gaseous ZnCl2(AsH3), name: (arsine)dichlorozinc by binary-encounter-Bethe (BEB) theory on G0W0 levels//ωB97X-D3(BJ) (remark: this method missed its lab check) → peak electron-impact total ionization cross section (TICS) 14.9 Å²
gaseous SiHMe(OEt), name: ethoxohydrido(methyl)silicon by binary-encounter-Bethe (BEB) theory on Hartree-Fock orbitals with an ωB97M-V threshold (remark: this method missed its lab check) → peak electron-impact total ionization cross section (TICS) 13.2 Å²
gaseous Ru(OH)3, name: trihydroxoruthenium by binary-encounter-Bethe (BEB) theory on G0W0 levels//ωB97X-D3(BJ) (remark: not checked against measurements) → peak electron-impact total ionization cross section (TICS) 12.5 Å², E(σ_max) for electron-impact ionization 86 eV
gaseous PH2(SH), name: (sulfanyl)phosphine by binary-encounter-Bethe (BEB) theory on Hartree-Fock orbitals with an ωB97M-V threshold (remark: this method missed its lab check) → peak electron-impact total ionization cross section (TICS) 8.47 Å²